Computed values

BaCdAsF (P4/nmm), (100) slab, 6.6 Å slab by DFT (PBEsol) → average nearest-neighbor distance 2.593 Å, separation of the film's two opposite outermost atomic planes 4.805 Å, shortest interatomic distance 2.529 Å
SnGeSeTe (Cc), (010) slab, 8.4 Å slab by DFT (PBEsol) → average nearest-neighbor distance 2.679 Å, separation of the film's two opposite outermost atomic planes 6.481 Å, shortest interatomic distance 2.550 Å
Rb2TiF5 (Immm), (010) surface, 12.6 Å film by DFT (r2SCAN) → average nearest-neighbor distance 2.136 Å, separation of the film's two opposite outermost atomic planes 11.65 Å, shortest interatomic distance 1.883 Å
Sr$_{3}$Co$_{2}$O$_{4}$Cl$_{2}$, thin (101)-oriented layer, thickness ~8 Å, Mn replacing the outermost Co atoms by DFT (PBEsol) → average nearest-neighbor distance 2.257 Å, out-of-plane distance between the outermost atoms 7.276 Å, distance from a substituted site to the nearest host atom in the film 1.944 Å
BaPd$_{2}$SnSb (P2$_{1}$/m), (010) slab, 9.3 Å slab by DFT (r2SCAN) → average nearest-neighbor distance 2.788 Å, separation of the film's two opposite outermost atomic planes 7.410 Å, shortest interatomic distance 2.628 Å
L12 NbRh$_{3}$, (311) slab, 5.8 Å slab by DFT (r2SCAN) → average nearest-neighbor distance 2.589 Å, separation of the film's two opposite outermost atomic planes 4.558 Å, shortest interatomic distance 2.526 Å
MgCdSSe (Pm), (010) slab, 14.6 Å slab by hybrid DFT (HSE06) → average nearest-neighbor distance 2.480 Å, separation of the film's two opposite outermost atomic planes 12.90 Å, shortest interatomic distance 2.369 Å
FrLiPo (P4/nmm), (100) slab, 12.9 Å slab by hybrid DFT (HSE06) → average nearest-neighbor distance 3.165 Å, separation of the film's two opposite outermost atomic planes 10.88 Å, shortest interatomic distance 2.834 Å
Hf4CN (I41md), (110) surface, 10.7 Å film by DFT (r2SCAN) → average nearest-neighbor distance 2.206 Å, separation of the film's two opposite outermost atomic planes 9.709 Å, shortest interatomic distance 2.088 Å
Mg$_{4}$Ag$_{5}$Sn (P4/mmm), (110) slab, 7.2 Å slab by DFT (r2SCAN) → average nearest-neighbor distance 2.830 Å, separation of the film's two opposite outermost atomic planes 5.716 Å, shortest interatomic distance 2.786 Å
HfNiGe2 (P4/nmm), (100) surface, 9.5 Å film by DFT (PBEsol) → average nearest-neighbor distance 2.505 Å, separation of the film's two opposite outermost atomic planes 7.997 Å, shortest interatomic distance 2.284 Å
BaAu$_{2}$ (I4$_{1}$/amd), (110) slab, 6.3 Å slab by DFT (r2SCAN) → average nearest-neighbor distance 2.921 Å, separation of the film's two opposite outermost atomic planes 4.342 Å, shortest interatomic distance 2.734 Å